Within HSE06, CdCu₂ Laves phase in P6₃/mmc (remark: not checked against measurements) is found to have a Fermi surface area summed over both spins of 32.8 Å⁻², a mean Fermi velocity of 11.7 ×10⁵ m/s and a density of states at the Fermi level of 0.281 states/(eV atom).